| crystal | space group | case | theory | calculated electronic band gap [eV] |
|---|---|---|---|---|
| Cr3Ge2W3 | R32 | constrained to the V3Cr3Ge2 lattice | DFT (r2SCAN) | 0.00 |